Calculations on a Ge atom (bonded to 2 Ge at 2.46 Å and 1 Si at 2.46 Å; 2.0 Å from the defect's centre; 6.5 Å into the Si0.5Ge0.5 from the interface) at a Ge vacancy (charge -1; spin moment 1 μB; 7.8 Å into the Si0.5Ge0.5 from the interface) in a stack of fully strained Si₀.₅Ge₀.₅ epilayer on (001)-oriented silicon with PBEsol ΔSCF on HSE06 geometries (remark: atoms' shifts narrowly missed their lab check; one small model of the interface) yield a Ge 2p initial-state shift with respect to the average binding energy in the interior of the Si₀.₅Ge₀.₅ without the defect of -0.49 eV and a final-state shift ΔE_fin(Ge 2p) relative to the defect-free Si₀.₅Ge₀.₅ interior mean of -0.20 eV.